compound & symmetry & case & method & remark & quadrupole coupling eQVzz/h of ⁹¹Zr [MHz] & net spin on the atom (in its Voronoi cell) [electrons] \\
\hline
monoclinic ZrO2 & P21/c & Sc on Zr's site next to interstitial H, charge +1, spin 1/2, about C1 symmetry, nucleus: Zr with 7 O at 2.02 to 2.29 Å, 2.18 Å from the atom with the most spin & PBEsol on HSE06 geometries & a lower, rearranged state exists & 20.7 & -0.011 \\